Simulation summary

Formula	Space group	Case	Theory	Remark	Result
ordered Si₀.₅Ge₀.₁₂₅Sn₀.₃₇₅	#8	ε = +2% along [100], all other strain components zero	vdW-DF-cx	-	calculated band gap 0.0 eV
InTe (indium monotelluride)	#194	with the lattice vectors of InSe	LDA	-	lowest optical phonon at the zone centre (negative if imaginary) 19.50 cm⁻¹
Ti2SiGeO8	Immm	-	LDA	-	calculated band gap 1.1 eV
FeSi-type ruthenium monosilicide	#198	-	r²SCAN	-	volume 13 Å³/atom
ordered Cd₀.₅Zn₀.₅S₀.₇₅Se₀.₂₅	#160	ε = +3% along [0001], all other strain components zero	PBEsol	doubtful: the gap is so narrow that the bands may be inverted	mean electron mass 0.08 m_e
TiIrSi2	P21/m	-	r²SCAN	-	density of states within about 0.2 eV of the Fermi level 0.476 states/eV per atom
CdZn₂S₂Se	#156	+2.4% biaxial strain parallel to (0001)	mBJ	-	calculated smallest direct gap 2.259 eV
BiVSe4	P21/m	started as P21	LDA	-	volume 29 Å³/atom
fluoroperovskite cesium calcium fluoride	-	-	PBE	-	volume 19 Å³/atom
ordered Ge₀.₇₅Si₀.₂₅	#156	-	PBEsol	doubtful: the gap is so narrow that the bands may be crossed or inverted	calculated smallest direct gap 0.053 eV
Fe₃Ni₂	#123	-	PBE	-	lattice constant a 2.500 Å; lattice constant c 18.25 Å; density 8.294 g/cm³; mean distance to the nearest neighbour 2.500 Å
In₃PAs₂	#119	-	PBEsol	-	lowest optical phonon at the zone centre (negative if imaginary) 48.46 cm⁻¹
BaPbSn₂O₆	#123	-	HSE06@PBE	-	calculated smallest direct gap 3.566 eV
ordered Al₀.₈In₀.₂N	#71	-	PET-OMat-S (machine-learned potential)	-	shear modulus (Hill average) 149.7 GPa; Young's modulus (Hill average) 366.2 GPa; Poisson's ratio (Hill average) 0.223; longitudinal speed of sound in a polycrystal 9.010 km/s; transverse speed of sound in a polycrystal 5.381 km/s; elastic Debye temperature 840.0 K
Ta₂TiRuO₈	#10	-	LDA	-	density of states within about 0.4 eV of the Fermi level 0.459 states/eV per atom
Cd₄Hg₂SSe₅	#156	ε_biax = +1.6% in the (112̄0) plane, all other strains zero	PBE+D3	-	energy relative to the unstrained cell 4.625 meV/atom; mean in-plane stress, positive in tension 1.594 GPa
PbFI	#129	-	r²SCAN	-	lowest optical phonon at the zone centre (negative if imaginary) 35.98 cm⁻¹; mean electronic relative permittivity 5.137; long-wavelength refractive index (mean over directions) 2.267
TaN (tantalum nitride)	#194	-	PW91	-	density of states at the Fermi level 0.285 states/eV per atom; mean Fermi velocity 4.508 10⁵ m/s
ZnSiN₂ (zinc silicon nitride)	#160	-	HSE06@PBE	-	calculated smallest direct gap 2.204 eV
BaTiN2	P-6m2	-	PBEsol	doubtful: it relaxed to a cell whose proportions differ from the given one's by over 8%	volume 18 Å³/atom
ordered Cd₀.₂Mg₀.₈O	#119	+0.8% biaxial strain parallel to (001)	PBEsol	-	calculated band gap 1.8 eV
ordered Ta₀.₂₅Nb₀.₇₅N	#42	-	r²SCAN	-	density of states within about 0.4 eV of the Fermi level 0.083 states/eV per atom
cubic cesium lead bromide	-	+1% [110] uniaxial strain	GW (G0W0@PBE)	-	calculated band gap 2.4 eV
ordered AlP₀.₆As₀.₄	#160	with the lattice vectors of Ga₅P₃As₂	r²SCAN	-	mean electron mass 0.32 m_e
MoCo3GeSi3	R3	-	PBEsol	-	lattice constant a 6.396 Å; lattice constant c 8.135 Å; density 7.425 g/cm³; mean distance to the nearest neighbour 2.322 Å; shortest distance from Mo to its first shell of neighbours 2.430 Å; longest distance from Mo to its first shell of neighbours 2.847 Å
FeNiP	#6	-	PET-OMat-S (machine-learned potential)	-	volume 11 Å³/atom
W2Mo2S7Se	Cm	-	PBE+D3(BJ)	-	energy of formation -0.9 eV/atom
TiSSe	#156	-	r2SCAN+rVV10	-	density of states within about 0.2 eV of the Fermi level 0.213 states/eV per atom
PdBr₂ (palladium(II) bromide)	-	2D sheet, with the lattice vectors of NiBr₂	SevenNet-0 (machine-learned potential)	-	lowest optical phonon at the zone centre (negative if imaginary) 31.38 cm⁻¹
ordered TiTa₀.₅Nb₀.₅Ru₂	#47	-	PET-MAD-S 1.6 (machine-learned potential)	-	shear modulus (Hill average) 73.91 GPa; Young's modulus (Hill average) 192.9 GPa
InBCO	-	2D sheet	LDA	-	lowest optical phonon at the zone centre (negative if imaginary) 85.77 cm⁻¹
ordered Sr₀.₅Ca₀.₅ZrO₃	#123	-	LAK	-	volume 14 Å³/atom